At the DFT (r2SCAN) level, SeZn (11-20) (R3m, No. 160) (8.0 Å film) shows a surface energy of 0.39 J/m². Experimentally, SeZn (F-43m) has a surface energy of 0.6 J/m² ((110) face, fracture energy, fracture experiments).

At the WC level, Co3Pd (10-10) (P6_3/mmc, No. 194) (8.9 Å film) (remark: doubtful: it includes the strain energy of another functional's geometry) shows a surface energy of 2.19 J/m².

According to SevenNet-0 (machine-learned potential), the (0001) surface of Co2Ni2Cu3 (R-3m) (14.3 Å film) has a surface energy of 1.80 J/m².

At the hybrid DFT (HSE06) level, AgSc4Zn (1 1 0) (P4/mmm, No. 123) (9.2 Å film) (remark: doubtful: it includes the strain energy of another functional's geometry) shows a surface energy of 1.11 J/m².

According to DFT (r2SCAN), Cu2MoPt3 (1 0 1) (P4/mmm, No. 123) (5.3 Å film) has a surface energy of 1.98 J/m².

According to hybrid DFT (HSE06), AlIrNiY2 (1 0 0) (Imm2, No. 44) (4.1 Å film) (remark: doubtful: it includes the strain energy of another functional's geometry) has a surface energy of 1.35 J/m².

At the DFT (PBEsol) level, Ca2P3Pd2Pt2 (1 0 0) (I-4m2, No. 119) (8.2 Å film) shows a surface energy of 1.38 J/m².

At the hybrid DFT (HSE06) level, the (110) surface of NaPoSe2 (I41/amd) (8.4 Å film) (remark: doubtful: it includes the strain energy of another functional's geometry) shows a surface energy of 0.28 J/m².

At the PET-OMat-S (machine-learned potential) level, AgAs2PdSr (1 0 0) (P4/nmm, No. 129) (8.8 Å film) shows a surface energy of 0.68 J/m².

According to DFT (r2SCAN), Al2As3B3Sb2 (0 1 0) (Imm2, No. 44) (7.5 Å film) (remark: doubtful: the cells may differ in a second way, such as a distortion that only some of them made, so their differences needn't come from the stated change) has a surface energy of 0.84 J/m².

According to DFT (r2SCAN), Hg3S2Se (0 1 0) (Cc, No. 9) (19.0 Å film) has a surface energy of 0.21 J/m².

At the DFT (r2SCAN) level, FeGa2Y8 (1 1 0) (C2/m, No. 12) (14.3 Å film) shows a surface energy of 1.03 J/m².